- orthorhombic Tb3ReB7 (Cmcm): DFT-r2SCAN CIELAB lightness 70, color coordinate a* -2, CIELAB b* 4, C* (CIELAB color) 4
- ScTi2Pt9 (P4/mmm): DFT-r2SCAN NN Ti–Pt separation 2.72 Å, dNN(Pt–Pt) 2.76 Å, NN Sc–Pt separation 2.79 Å
- monoclinic CaIrZnIn (C2/m): DFT-r2SCAN ρ × λ (worst axis) 35.1 ×10⁻¹⁶ Ω m²
- Fe2NiAuN (P4/mmm): DFT-r2SCAN NN Ni–N separation 1.93 Å, NN Fe–N separation 1.95 Å, NN Fe–Au separation 2.74 Å